Crystal & Symmetry & Functional & Remark & Energy of mixing ΔE_mix (reference states: TiNiSi and TiNiGe, both in space group F-43m) [meV per atom] \\
\hline
Ti2Ni2SiGe & No. 115 & PBE & doubtful: it includes the strain energy of another functional's geometry & 0.167 \\